crystal & space group & system & theory & remark & result \\
\hline
one Rh atom on free-standing monolayer 1H-TaS2 with one S vacancy in the upper face & - & - & rev-vdW-DF2 & the same calculation in r2SCAN+rVV10 missed its lab check & binding energy (at its deepest site, against the free atom, positive if bound) 5.52 eV; energy relative to the free atom (at the transition state for passing through) -3.42 eV; energy relative to bulk Rh (at its deepest site) 0.59 eV; energy relative to bulk Rh (at the transition state for passing through) 2.70 eV; energy relative to an adatom on the pristine sheet (at its deepest site) -0.86 eV; energy relative to an adatom on the pristine sheet (at the transition state for passing through) 1.24 eV \\
individual Nb atom on a free-standing 1H-MoS₂ monolayer in which O occupies one S site of the upper S plane & - & - & rev-vdW-DF2 on r2SCAN+rVV10 geometries & the same calculation in r2SCAN+rVV10 missed its lab check; a lower state that displaces an atom of the sheet isn't counted & binding energy (at its deepest site, against the free atom, positive if bound) 3.71 eV; energy relative to an adatom on the pristine sheet (at its deepest site) -0.74 eV \\
CuAl₂ & No. 140 & H-N pair (interstitial H and interstitial N), θ phase, 96-atom host supercell & RPBE on rescaled r2SCAN geometries & not checked against measurements & binding energy (of the most stable configuration found, positive if they attract) 0.061 eV \\
one Li atom on free-standing pristine monolayer 1H-MoSe2 & - & - & RPBE on r2SCAN+rVV10 geometries & the same calculation in r2SCAN+rVV10 missed its lab check & binding energy (at its deepest site, against the free atom, positive if bound) 1.08 eV; energy relative to the free atom (at the transition state for passing through) 1.65 eV \\
K adatom on a free-standing 1H-TaS₂ monolayer with a V_S2 column vacancy (top and bottom S of the same column missing) & - & - & r2SCAN+rVV10 on rev-vdW-DF2 geometries & this method missed its lab check; noisy, as this method makes the sheet falsely magnetic; a lower state that displaces an atom of the sheet isn't counted & binding energy (at its deepest site, against the free atom, positive if bound) 3.37 eV; energy relative to an adatom on the pristine sheet (at its deepest site) 0.14 eV \\
one Sb atom on free-standing monolayer 1H-MoS2 with a 21.8° tilt boundary of pentagons and heptagons, with S-S bonds & - & - & rev-vdW-DF2 on r2SCAN+rVV10 geometries & the same calculation in r2SCAN+rVV10 missed its lab check & binding energy (at its deepest site, against the free atom, positive if bound) 0.84 eV; energy relative to the free atom (at the transition state for passing through) 0.27 eV; energy relative to an adatom on the pristine sheet (at its deepest site) -0.34 eV; energy relative to an adatom on the pristine sheet (at the transition state for passing through) 0.76 eV \\
Al & No. 225 & H-N pair (interstitial H and interstitial N), periodic simulation cell of 108 sites & r2SCAN & not checked against measurements & binding energy (of the most stable configuration found, positive if they attract) 0.176 eV \\
Pd adatom on suspended graphene with a double vacancy in which 4 of the edge carbons are substituted by O & - & - & r2SCAN+rVV10 & this method missed its lab check & binding energy (at its deepest site, against the free atom, positive if bound) 1.72 eV; energy relative to the free atom (at the transition state for passing through) 0.55 eV; energy relative to bulk Pd (at its deepest site) 2.72 eV; energy relative to bulk Pd (at the transition state for passing through) 4.98 eV; energy relative to an adatom on the pristine sheet (at its deepest site) -0.20 eV; energy relative to an adatom on the pristine sheet (at the transition state for passing through) 2.06 eV \\
K adatom on a free-standing 1H-MoSe₂ monolayer with a V_Se2 column vacancy (top and bottom Se of the same column missing) & - & - & rev-vdW-DF2 on r2SCAN+rVV10 geometries & the same calculation in r2SCAN+rVV10 missed its lab check & binding energy (at its deepest site, against the free atom, positive if bound) 2.31 eV; energy relative to an adatom on the pristine sheet (at its deepest site) -1.04 eV \\
one Rh atom on free-standing monolayer InSe with one Se vacancy in the upper face & - & - & rev-vdW-DF2 on r2SCAN+rVV10 geometries & the same calculation in r2SCAN+rVV10 missed its lab check & binding energy (at its deepest site, against the free atom, positive if bound) 6.26 eV; energy relative to the free atom (at the transition state for passing through) -3.29 eV; energy relative to an adatom on the pristine sheet (at its deepest site) -2.43 eV; energy relative to an adatom on the pristine sheet (at the transition state for passing through) 0.54 eV \\
lone Mo atom on free-standing trigonal-prismatic (1H) monolayer MoS₂ with two O replacing the stacked S pair of one column & - & - & RPBE on r2SCAN+rVV10 geometries & the same calculation in r2SCAN+rVV10 missed its lab check & binding energy (at its deepest site, against the free atom, positive if bound) 2.38 eV; energy relative to the free atom (at the transition state for passing through) 1.32 eV; energy relative to an adatom on the pristine sheet (at its deepest site) -1.56 eV; energy relative to an adatom on the pristine sheet (at the transition state for passing through) 2.14 eV \\
one W atom on free-standing monolayer InSe with one Se vacancy in the upper face & - & - & rev-vdW-DF2 on r2SCAN+rVV10 geometries & the same calculation in r2SCAN+rVV10 missed its lab check & binding energy (at its deepest site, against the free atom, positive if bound) 5.85 eV; energy relative to an adatom on the pristine sheet (at its deepest site) -4.28 eV \\